Calculated properties

With r²SCAN + T-matrix and Boltzmann transport, we obtain for tin incorporated on the phosphorus sublattice in zincblende AlP (defects of charge -1 at 1 × 10²⁰ cm⁻³, no scattering by free electrons or holes) (remark: this method missed its lab check on dopants that give free carriers; the defect's scattering is probably a little low) a mean defect scattering rate of 1 THz phonons of 0.54 ns⁻¹, a mean defect scattering rate of 1.5 THz phonons of 4.9 ns⁻¹, a mean defect scattering rate of 2 THz phonons of 56 ns⁻¹, a mean defect scattering rate of 3 THz phonons of 120 ns⁻¹, a mean defect scattering rate of 4 THz phonons of 100 ns⁻¹ and a mean defect scattering rate of 6 THz phonons of 100 ns⁻¹.
Calculations on perovskite-phase SrTiO₃ with Hf occupying 1 of the Ti sites in 4 formula units (coherent (001) epilayer on SrMoO₃ substrate, SG P1) with r²SCAN+rVV10 (remark: not checked against measurements; for one orientation of the dopants) yield a mean distance between strontium and its coordinating neighbours of 2.744 angstrom, a d_min of Sr bonds of 2.561 angstrom, an ECN of Sr of 10.7, a maximum deviation of strontium from its ideal crystallographic position of 0.11 angstrom, a mean distance between hafnium and its coordinating neighbours of 2.058 angstrom and a d_min of Hf bonds of 2.042 angstrom.
Calculations on a Ga atom (neighbours O at 1.86, 1.88 and 1.89 Å; nearest metal Zn at 2.90 Å; 4.66 Å from the defect) with the most spin in its sphere at an O vacancy holding one H (charge 0; as H on metal; the missing O was bonded to 1 In and 3 Ga; nearest metals Ga at 1.8 Å, Ga at 2.0 Å, Ga at 2.4 Å, In at 2.5 Å and Ga at 3.3 Å) in amorphous 1:4:1 indium-gallium-zinc oxide with HSE06 on r²SCAN geometries (remark: not checked against measurements; a learned potential made the glass; this method's Ga and In couplings were 30 to 70% too small in two measured radicals; the isotropic part lacks core polarization; this form is never the stable one in HSE06) yield an a_iso for ⁶⁹Ga of 2433 MHz, a ⁶⁹Ga hyperfine tensor principal component with the smallest absolute value of 2356 MHz, an intermediate-magnitude principal value of the ⁶⁹Ga hyperfine tensor of 2358 MHz and a ⁶⁹Ga hyperfine principal value (largest in magnitude) of 2585 MHz.
With ωB97M-V/C-PCM//B3LYP-D4, we obtain for Si-Cl cleavage by H2O(l) in SiCl₃-Cl (pure water, 3 explicit water molecules added, via the associative pathway) (remark: this method missed its lab check) a ΔG(separated reactants → product complex) at 25 °C of -26.1 kJ/mol.
With PBE0-D3(BJ)//ωB97X-D3(BJ), we obtain for the gas-phase dissociative electron attachment e⁻ + SiF2(OiPr) → SiF(OiPr)⁻ + F (remark: not checked against measurements) a thermochemical threshold at 0 K of 4.37 eV.
Calculations on chromium incorporated on the zirconium sublattice in monoclinic ZrO₂ (P2₁/c) (overall spin moment 2 μB when the defect charge is 0, 3 μB when it is -1) with HISS + one-dimensional multiphonon theory with HSE06 coupling (remark: the host also self-traps holes; near or past the s-wave limit, so it only shows fast capture; depends on where the coupling is taken; such values missed their lab check badly, and real capture can be far faster) yield a direct non-radiative multiphonon capture cross-section for holes at 300 K, defect initially in charge state -1 of 1e-14 cm².
With RPBE//r²SCAN+rVV10, we obtain for the reaction BuCCH → C6H9* + H* (by C-H scission; BuCCH = 1-hexyne) on bare ruthenium(0001) (simulation cell cross-section 1.01 nm²) (remark: r2SCAN+rVV10 missed its lab check on barriers) an activation energy E_a referenced to the adsorbed state of 0.70 eV and an E_TS relative to the separated reactants of -1.13 eV.
With HSE, we obtain for an O vacancy near the monoclinic-HfO₂(001)/amorphous-SiO₂ interface (3.4 Å deep in the a-SiO₂ layer measured from interface 1, bonded to 2 Si) (remark: one site in one model; this method missed its lab check) an isotropic Si-29 hyperfine coupling constant of the atom with the largest spin density, charge state -1 of -1064.4 MHz.
Calculations on the gas-phase DEA pathway from Mo(PF₃)₃ to the fragment anion PF₃⁻ and its neutral counterpart Mo(PF₃)₂ with ωB97M-V//ωB97X-D3(BJ) (remark: not checked against measurements; a ground state's spin is unsure) yield a thermochemical threshold at 0 K of 2.86 eV.
With r²SCAN ΔSCF, we obtain for an O atom (neighbours Ga at 1.88 Å (which has 4 O), In at 2.19 Å (6 O), In at 2.21 Å (5 O), In at 2.43 Å (5 O); 3.59 Å from the defect) at interstitial H (charge -1; as H on metal; nearest metals In at 1.9 Å, In at 2.2 Å, In at 2.5 Å, In at 3.4 Å and In at 3.6 Å) in amorphous 10:1:1 indium-gallium-zinc oxide (remark: not checked against measurements; a learned potential made the glass; usually not the lowest form at this charge; includes a lasting rearrangement of the glass; without the cell's charged background, about 0.2 eV higher per unit of positive charge) an O 1s core-level shift (CLS) from the mean O binding energy in the pristine film of 0.02 eV.
Calculations on a (101) superlattice of rutile TiO2 and SnO2 (2 and 1 cation planes in turn, stress-free, space group P21/c, the ideal rutile cell's axes, single domain at 0 K and fixed strain) with LDA (remark: the same calculation in r2SCAN+rVV10 missed its lab check; the rutile cell can't hold a distortion that may lower it; undoped rutile TiO2 comes out much too soft) yield a min. principal dielectric constant (static) of 31.2, a middle principal value of the diagonalised static permittivity tensor of 47.6 and a maximum principal static relative permittivity of 56.2.
Calculations on tetragonal (P42/nmc) ZrO2 with Gd on 6.25% of the cation sites and compensating vacancies on 1.56% of the O sites (clamped to the polar phase's (001) plane at +3% biaxial strain, in its own lowest orientation, one quasi-random Zr30Gd2O63 cell) with r²SCAN+rVV10 (remark: the tetragonal cell is distorted, and is tetragonal only on average) yield a Born effective charge Z* of Gd (average) of 4.02 e, a Born effective charge Z* of Zr (average) of 5.29 e and a Born effective charge Z* of O (average) of -2.64 e.
Calculations on SiF adsorbed on Mo(111) with rev-vdW-DF2 (remark: some starts fell apart, so it may be short-lived) yield a net charge of the adsorbed species by Bader analysis of -0.50 e, a work-function difference between the surface with and without the adsorbate, one adsorbate per 1.2 nm² of 0.38 eV and a highest harmonic vibrational frequency of the adsorbate of 753 cm-1.
Calculations on an In atom (bonded to 5 O; 3.72 Å from the defect) at interstitial H (charge -1; as H on metal; nearest metals In at 1.9 Å, In at 2.0 Å, In at 3.6 Å, In at 3.7 Å and In at 3.7 Å) in low-density a-InGaZnO₄ (ρ = 5.53 g/cm³) with HSE06 on r²SCAN geometries (remark: such values missed their lab check, which had only other elements; a learned potential made the glass; usually not the lowest form at this charge) yield a ¹¹⁵In NQCC (C_Q) of -293 MHz.
With a collision-limit estimate on ωB97M-V//PBE0-D3(BJ), we obtain for the gas-phase reaction SnH3(NEt2) → SnH3 + NEt2 (remark: not checked against measurements) a common logarithm of an upper bound on the high-pressure-limit rate constant in s⁻¹ at 200 °C of -8.5, a common logarithm of an upper bound on the high-pressure-limit rate constant in s⁻¹ at 300 °C of -3.9 and a common logarithm of an upper bound on the high-pressure-limit rate constant in s⁻¹ at 400 °C of -0.6.
With ωB97X-D3(BJ), we obtain for gaseous CF3OCHF2⁺ (doublet, cation of: difluoromethyl trifluoromethyl ether) (remark: the ion is at best metastable) a length of the shortest C-F bond of 1.286 angstrom, a length of the longest C–F bond of 1.306 angstrom, a bond distance d(C–H) of 1.145 angstrom, a length of the shortest C-O bond of 1.407 angstrom and a length of the longest C–O bond of 1.598 angstrom.
Calculations on gaseous MoCl4(NEtMe) (name: tetrachloro(ethylmethylamido)molybdenum) with ωB97M-V//ωB97X-D3(BJ) (remark: the ion is at best metastable) yield an energy of the relaxed cation relative to the cation at the neutral geometry of -0.10 eV.
With r²SCAN, we obtain for cadmium incorporated on the carbon sublattice in β-SiC (remark: this charge state isn't settled) a d_min(Cd–Si), q = +2 of 2.36 angstrom, a magnitude of the Cd displacement from its lattice site for defect charge +2 of 0.39 angstrom, a d_min(Cd–Si), q = +1 of 2.29 angstrom, a magnitude of the Cd displacement from its lattice site for defect charge +1 of 0.01 angstrom, a d_min(Cd–Si), q = 0 of 2.29 angstrom and a magnitude of the Cd displacement from its lattice site for defect charge 0 of 0.07 angstrom.
With DLPNO-CCSD(T)/CBS//B3LYP-D4 plus ωB97M-V/SMD solvation, we obtain for Si-F cleavage by H2O(l) in Si(OH)₃-F (pure water, 3 explicit water molecules added, via the associative pathway) (remark: this method missed its lab check; the change with temperature is unreliable) a log10(k_Eyring/s⁻¹) per bond at 80 °C in pure water of -1.7 and a log10(k_Eyring/s⁻¹) per bond at 160 °C in pure water of -0.7.
Calculations on a 180° ferroelectric domain wall lying in the (101̄0) plane of wurtzite Al₀.₅₀₀Mg₀.₂₅₀Ti₀.₂₅₀N (IDB* boundary (zigzag), random-alloy model with 216 sites, one configuration only) with PBEsol on r²SCAN+rVV10 geometries (remark: not checked against measurements) yield a domain wall energy density of 154 mJ/m² and a mean energy barrier for one-step propagation of a planar domain wall of 252 mJ/m².
Calculations on Ta(NH₂)F₄* isomerization to Ta(HF)(NH)F₃* on ε-TaN(101̄1) (N termination) with rev-vdW-DF2 (remark: this method missed its lab check) yield a forward activation barrier from the adsorbed reactant of 1.59 eV.
Calculations on LiNbO3 (R3c) (LiNbO3-type structure, in tension along [2-1-13], other stresses relaxed) with r²SCAN (remark: on a k-mesh that may miss the band edges) yield a calculated energy gap E_g at tensile strain ε = 10% of 3.65 eV.
Calculations on the etch step F2(g) → F (on a further Si and a further Si) + F (on a further Si), with the surface's Si-Si parted (the first reaction of F2 near the Si-O back bond of (*O)2(*SiF)SiF; O inserted in two of its back bonds) on silicon (100) surface in the 2×1 reconstruction with one fluorine atom at each end of every dimer (supercell cross-section 1.18 nm²) with r²SCAN+rVV10 yield a ZPE correction to E_ads (before reaction) of 0.02 eV and a ZPE correction to the reaction energy (separated reactants → product) of 0.06 eV.
Calculations on TiO₂:Bi,Ta (rutile, 1 Bi_Ti + 1 Ta_Ti in 8 f.u.) (T = 0 K, single domain, strain fixed at the zero-stress geometry, most favorable configuration found, SG Cm, ideal rutile cell axes, a ≤ b) with r²SCAN+rVV10 with PBEsol's Born charges and ε∞ (remark: this method missed its lab check; the cell is polar, so this may be a frozen ferroelectric's response; undoped rutile TiO2 comes out much too soft) yield a min. principal dielectric constant (static) of 49.4, a middle principal value of the diagonalised static permittivity tensor of 75.7 and a maximum principal static relative permittivity of 76.4.
With scalar-relativistic ωB97M-V, we obtain for an isolated pair of neutral Al atoms (lowest electronic state found, relative to the separate atoms) (remark: not checked against measurements) an energy relative to the separated atoms at R = 1.4 Å of 12.90 eV, an energy relative to the separated atoms at R = 1.5 Å of 9.027 eV, an energy relative to the separated atoms at R = 1.6 Å of 6.049 eV, an energy relative to the separated atoms at R = 1.8 Å of 2.127 eV, an energy relative to the separated atoms at R = 2 Å of 0.069 eV and an energy relative to the separated atoms at R = 2.2 Å of -0.886 eV.
Calculations on an O atom (bonded to 2 In and 1 Ga at 1.84 to 2.06 Å) in amorphous 4:1:1 indium-gallium-zinc oxide (pristine, quenched model 3) with r²SCAN with semicore states (remark: such values missed their lab check; a learned potential made the glass) yield a C_Q(¹⁷O) of 4.09 MHz.
With one-shot HSE06 on r²SCAN+rVV10 orbitals and geometries, we obtain for a free-standing (1̄11) slab of monoclinic (P21/c) HfO₂ with 6 cation layers (bare, doped with 1 La for Hf and 1 interstitial H per 44 Å² cell, dopants in the outermost cation layer) (remark: not checked against measurements) a ΔE_sol (host + hexagonal La₂O₃ + H₂O → doped host + monoclinic HfO₂) of -1.822 eV per La.
Calculations on 3C-SiC (F-43m) with P on 3.7% of the C sites (1.8×10²¹ cm⁻³) (periodic array of neutral dopants, at the undoped r2SCAN lattice, no spin-orbit coupling) with TASK on r²SCAN geometries (remark: not checked against measurements) yield an electron Fermi energy (E_F − E_c) with the donors replaced by host atoms and their electrons compensated by jellium of 0.766 eV.
Calculations on gas-phase HCl oxidative addition at the rhodium center of [Rh(acac)(CO)] affording [RhH(acac)Cl(CO)] (acac: acetylacetonate) with PW6B95-D3(BJ) on a saddle from the learned potential OrbMol-v2 (remark: not checked against measurements; DFT didn't confirm this saddle) yield a TS electronic energy relative to the isolated reactants (singlet surface, step 2 of 2) of -76.9 kJ/mol.
Calculations on the gas-phase reaction WCl5 + HF → WFCl4 + HCl with ωB97M-V//PBE0-D3(BJ) (remark: spin-orbit coupling is treated only roughly) yield a ΔrH(298 K) of -20.6 kJ/mol, a reaction free energy at 298 K and 1 bar of -23 kJ/mol, a reaction free energy at 500 K and 1 bar of -26 kJ/mol and a reaction free energy at 700 K and 1 bar of -29 kJ/mol.
With optB88-vdW//rev-vdW-DF2, we obtain for cyclo[CH2CH2CH2CHCH] adsorbed on Sc/Si-terminated ScSi(010) (axes c < a < b) (remark: the same calculation in rev-vdW-DF2 missed its lab check on binding energies; the program warned about an electronic state) a harmonic free energy of adsorption at 10 Pa and 200 °C of 0.29 eV, a harmonic free energy of adsorption at 10 Pa and 300 °C of 0.56 eV and a harmonic free energy of adsorption at 10 Pa and 400 °C of 0.82 eV.
Calculations on the reaction SiH2Cl2(g) → SiHCl2* + H* (dissociative adsorption; SiHCl2 goes to the Si atom and H to the Ga atom) at the two atoms of one dimer (bare Si and bare Ga) on clean Si(001)-2×1 (2.36 nm² cell) with r²SCAN+rVV10 yield a zero-point energy correction to the activation energy from the adsorbed state of -0.04 eV, a ZPE correction to the apparent activation barrier, measured from the separated reactants of -0.02 eV, a ΔZPE_ads before reaction of 0.02 eV and a zero-point energy correction to the reaction energy from the separated reactants to the product of -0.02 eV.